| Formula | Space group | Case | Functional | Remark | Result | measured |
|---|---|---|---|---|---|---|
| Au8Ag3 | C2/m | biaxially strained by +1.5% in the (001) plane | OFR2 | doubtful: the k-mesh, or the interpolation on it, may be too coarse | average DOS within approximately ±0.4 eV of the Fermi level 0.268 states/eV per atom | - |
| Ti2Se3Te | R3m | - | rVV10 | - | density 5.290 g cm⁻³; average nearest-neighbor distance 2.637 Å; lattice parameter along the a axis 3.594 Å; c 38.75 Å; average Ti-site bond length (6 nearest neighbors) 2.661 Å | - |
| Ca3Ag2Sn | P4/mmm | - | DFT (PBEsol) | - | frequency of the lowest Γ-point optical mode (negative values denote imaginary frequencies) 63.95 1/cm | - |
| Pb3SnTe3S | Cm | - | HSE06 hybrid DFT | - | calculated E_g^dir 0.926 eV | - |
| Ni2CuSn | P4/mmm | - | SCAN+rVV10 | - | ΔH_f -0.09 eV/atom | - |
| Sr3Ta2O8 | R-3m | uniaxial [1-100] strain of +1% | DFT (PBEsol) | doubtful | hole effective mass (harmonic mean over directions) 2.165 m₀ | - |
| Cr8Ir | I4/mmm | uniaxial [001] strain of +3% | DFT (PBEsol) | - | average DOS within approximately ±0.2 eV of the Fermi level 1.076 states/eV per atom; strain energy per atom 12.25 meV/atom; σ (uniaxial, tension positive) 10.78 GPa | - |
| Sn3Si | Imm2 | - | DFT (PBEsol) | - | volume per atom 30.5 Å^3/atom | - |
| Ta2CrGe3C6 | P3m1 | on the lattice of Ta2TiGe3C6 | DFT (PBEsol) | - | net magnetization 0.13 μ_B/atom | - |
| PtNi3Cu3Al | R3m | - | r2SCAN meta-GGA | - | volume per atom 11.8 Å^3/atom | - |
| A15 Cr3Rh | Pm-3n | +0.5% biaxial strain in the (001) plane | r²SCAN-L | - | volume per atom 12.2 Å^3/atom | - |
| Hf2TiRu | P4/mmm | - | TM | - | calculated band gap 0.00 eV | - |
| Ta2NiAs | P21/m | +1% biaxial strain in the (100) plane | r2SCAN meta-GGA | - | maximum first-shell Ta–neighbour separation r_max 3.140 Å; strain perpendicular to the (100) plane -0.998 % | - |
| Sn5S7 | P-3m1 | biaxially strained by +0.8% in the (0001) plane | r²SCAN+rVV10 | - | lattice parameter along the a axis 3.902 Å; c 21.27 Å; density 4.843 g cm⁻³; average nearest-neighbor distance 2.670 Å; min. Sn–1NN distance 2.615 Å; maximum first-shell Sn–neighbour separation r_max 2.940 Å | - |
| CoNi2Pd2 | I4/mmm | - | r2SCAN meta-GGA | - | density 10.38 g cm⁻³; average nearest-neighbor distance 2.510 Å; lattice parameter along the a axis 2.643 Å; c 17.82 Å; average Ni-site bond length (12 nearest neighbors) 2.567 Å | - |
| Rb3NiO2 | P4_2/mnm | uniaxial [110] strain of +1.5% | r2SCAN meta-GGA | - | mean strain normal to the load axis -0.488 % | - |
| USn3 | P4/mmm | - | DFT (PBEsol) | - | density 10.45 g cm⁻³; average nearest-neighbor distance 3.218 Å; lattice parameter along the a axis 4.559 Å; c 4.541 Å; average Sn-site bond length (12 nearest neighbors) 3.220 Å | USn3 (Pm-3m): density = 10 g/cm³ (X-ray diffraction) |
| SnGe4Se3Te2 | I4mm | -2% biaxial strain in the (110) plane | r2SCAN meta-GGA | - | volume per atom 24.9 Å^3/atom | - |
| Mn2CoAl3 | P4/mmm | - | DFT-LDA | doubtful: it relaxed to a cell whose proportions differ from the given one's by over 8% | ΔH_f -0.34 eV/atom | - |
| RbSr2BiO5 | Immm | - | HSE06 hybrid DFT | - | volume per atom 17.2 Å^3/atom | - |
| CaTi2In4 | I4/mmm | - | r²SCAN+rVV10 | - | average DOS within approximately ±0.2 eV of the Fermi level 0.835 states/eV per atom | - |
| CaSbO3 | R-3 | with the lattice vectors of CaBiO3 | HSE06 hybrid DFT | - | calculated E_g^dir 2.823 eV; median photon energy of the optical transitions 6.665 eV | - |
| Ti2ZrMoTe8 | P2/m | - | DFT-LDA | - | calculated band gap 0.00 eV | - |
| SrSn2Te3 | Immm | - | HSE06 hybrid DFT | - | calculated E_g^dir 0.990 eV | - |